MoZrN$_{2}$ (molybdenum zirconium nitride) (P4/mmm, No. 123), on the lattice of HfZrN2 / AM05 / density of states within about 0.2 eV of the Fermi energy 0.702 states/eV per atom / ⟨v$_{F}$⟩ 4.845 10⁵ m/s
TiCoSi (P-62m), -3% uniaxial strain along [1-100], other dimensions held / DFT-PBEsol / density of states within about 0.2 eV of the Fermi energy 0.691 states/eV per atom